{"formula": "silicon solute at the Σ7 CSL symmetric tilt boundary (321)[1̄11] in fcc copper", "case": "Cu substitutional site, 0.5 Å off the boundary plane, 1 solute/0.96 nm²", "xc": "DFT-r2SCAN", "remark": "this method missed its lab check", "segregation energy from a substitutional site in bulk Cu (negative if bound) [eV]": -0.12}
{"formula": "interfacial Mo at coincident Cu(111)/w-AlN(0001̄) (N-terminated)", "case": "solute on an Cu site 0.7 Å from the interface, one per 0.72 nm², 13:9 cell match, 13.9° rotation, AlN strain -2.2% and -2.2%", "xc": "DFT-r2SCAN", "remark": "not checked against measurements; an idealized interface, with no sites tried inside the AlN; the cell's two interfaces act on each other across the thin layer", "segregation energy from a substitutional site in bulk Cu (negative if bound) [eV]": -0.72}